Simulation summary

r²SCAN run on NiAl (space group Pm-3m), V on Al's site (remark: not checked against measurements) finished: dissolution energy of V with elemental bulk V and Al as reference states = 1.30 eV
r²SCAN run on amorphous In-Ga oxide (In:Ga = 2:1), O atom (bonded to 3 In; 3.50 Å from the defect) at interstitial H (charge +1; as a hydroxyl; nearest metals In at 2.3 Å, Ga at 2.4 Å, Ga at 2.7 Å, In at 3.0 Å and In at 3.2 Å) (remark: such values missed their lab check; a learned potential made the glass) finished: C_Q(¹⁷O) = 5.53 MHz, electric-field-gradient (EFG) asymmetry η = 0.38
rev-vdW-DF2 run on inward F diffusion at stepped Rh(211), θ_F = 5.6 nm⁻² (4 atoms/cell), least-bound adatom, IS: lowest on-surface minimum, FS: lowest subsurface minimum at depth ≤ 2.15 Å, rest of the adlayer still adsorbed (remark: not checked against measurements; the saddle leads to a state with a displaced host atom) finished: overall barrier height excluding zero-point energy = 4.36 eV, ZPE correction to Ea = 0.01 eV, prefactor of the rate constant at 300 °C = 1.8e+12 s⁻¹
r2SCAN+rVV10 run on amorphous-phase As2Se3, one NO molecule, bottleneck geometry for a single cell: centre to nearest atom of the empty glass 2.6 Å, shortest guest–glass separation N···As 2.49 Å (remark: not checked against measurements; a learned potential made the glass; the search can miss sites where the gas takes an electron or reacts; the gas only turns or shifts at the saddle; the barrier is only a lower bound for its path) finished: bottleneck energy of the easiest permeation path through the glass, relative to the permeant in vacuum = 0.35 eV, diffusion energy barrier ΔE_diff (top of the easiest pathway through the glass, with the lowest-energy site as zero) = 0.69 eV, change in the permeation barrier due to zero-point motion = 0.04 eV